Simulation summary

1. ordered Y₅Ge₁.₅Si₁.₅ (space group P-62m, #189): r²SCAN N(EF) 0.50 per eV per atom
2. Pd₂CaAsP (space group I4/mmm, #139): r²SCAN N(EF) 0.39 per eV per atom